DFT results

1. Si dangling bond back-bonded to three O atoms near the interface of SiO$_{2}$ on Si$_{0.5}$Ge$_{0.5}$(001) strained to Si, 3.6 Å into the amorphous SiO2 from interface 2, total charge 0, reaction: Si-Cl + H2O → Si-OH + HCl: DFT-r2SCAN (remark: one path at one site in one model; the reactants have a lower arrangement; only H's modes are counted, with one too many at the saddle; not checked against measurements) forward-barrier shift from zero-point motion with hydrogen -0.008 eV, forward-barrier shift from zero-point motion with deuterium -0.006 eV, zero-point vibrational energy correction to the reverse activation barrier, ordinary hydrogen (¹H) 0.100 eV, zero-point shift of the backward barrier, ²H 0.070 eV, zero-point energy correction to the reaction energy, with hydrogen -0.108 eV, reaction-energy shift from zero-point motion for ²H -0.076 eV